Measurements on In2O3 (R-3c) find a formation enthalpy of -925.92 kJ/mol (α, 298 K).
Q: What does GGA-PBE give for corundum-type In2O3 (R-3c) (remark: doubtful: it includes the strain energy of another functional's geometry)?
A: The ΔH$_f$ is -1.53 eV/atom.

Task: estimate the optB86b-vdW result for Nb substituting for Ti (site 2 of 2) in ZrTi3O8 (C222) (1 in 9) (remark: doubtful).
Answer: total magnetization of the cell 0.332 μ_B and maximum local spin moment 0.059 μ_B